DFT results

r2SCAN meta-GGA run on Ag₂Cs₂S₄Sn (Pccm) finished: net magnetic moment = 0.00 μB per atom
r2SCAN meta-GGA run on InLi₃S₄Zn (Pc) finished: volume = 19.3 Å³ per atom
r2SCAN+rVV10 run on BaInGeH (R-3m), (10-14) surface finished: surface energy = 0.50 J/m²
DFT (PBE) run on MnP-type AsMo finished: density = 8.64 g/cm³, energy above competing phases = 51 meV/atom, cohesive energy = 4.87 eV/atom, states at Fermi level = 0.58 per eV per atom
r2SCAN+rVV10 run on Cu₃K₃SSe₂ (Cmcm) finished: volume = 22.7 Å³ per atom
r2SCAN meta-GGA run on AlZn₂Zr (P4/mmm), (100) facet finished: surface energy = 1.88 J/m²
HSE06+D3 run on GaAlS3 (Cc) finished: formation energy = -1.00 eV per atom
VASP (PBE) run on 3C-BN voltage-blocking layer 6 µm thick with a dopant concentration of 2·10¹⁵ cm⁻³ (remark: an upper limit) finished: log10 of the tunnelling current at breakdown = -20 A/cm²
r2SCAN meta-GGA run on Ba2CuO2Cl (R-3m) finished: calculated band gap = 2.60 eV
VASP (PBEsol with hybrid band edges) run on GaAs–GaSb alloy (40% GaSb) doped with Be to 10^18.85 cm⁻³ and grown at 500 °C at anion share 0.5 (remark: in holes, at the solubility limit) finished: log10 of the doping limit per cm³ = 19.38
band alignment in G0W0 (on r2SCAN's bands) run on BrNbO₂ (Cmcm), (010) facet finished: ionisation energy by G0W0 = 8.36 eV, electron affinity by G0W0 at the most stable face = 5.85 eV
HSE06 hybrid DFT run on PbScF7 (Imma) finished: calculated band gap = 5.70 eV
DFT (PBE) run on HO–Si(μ-S)Si(O)(O)–OCH₃ dimer subjected to +0.5% strain finished: strain and crowding energy = 0.58 eV per dimer, ionisation energy = 3.93 eV
r2SCAN+rVV10 run on CdCl₃Tl (Pnma), point defect Na_Cd finished: room-temperature width of the emission band = 0.55 eV, defect's Huang-Rhys factor = 44.7
r2SCAN+rVV10 run on CdCl₆Sn₂ (R3̄m), (011̄2) facet finished: surface energy = 0.17 J/m²
r2SCAN meta-GGA run on MgF2 (Pbcn) finished: calculated least direct gap = 8.27 eV [observed: MgF2 (P42/mnm): optical gap 11.8 eV (single crystal)]